First-principles data

According to GGA-PBEsol, Ca substituting for Co in B2 CoGa (Pm-3m) (1 in 16) has a density of states within about 0.4 eV of the Fermi level of 0.552 states/eV per atom, a spin polarisation near the Fermi level of 7.14 %, a net spin moment of the cell of 2.574 μB and a largest spin moment on one atom of 0.341 μB.